Calculated properties

At the r2SCAN+rVV10 level, a polar o-phase (Pca21) Hf0.5Zr0.5O2 (001) film with 6 layers of metal ions and vacuum on both sides (c polar axis, Hf and Zr ordered in alternate planes, 1×2 lateral cell, 2 pairs of OH⁻ (positive face) and H⁺ (negative face), 1 Ca at Hf sites plus 1 O vacancy per 53 Å² cell, dopants in the surface cation layer of the positive face) (remark: this method missed its lab check; includes a lasting rearrangement of the host; includes a rearrangement of a face with the dopants in the middle) shows a Ca segregation energy relative to the film center, negative when favorable of -0.684 eV per Ca.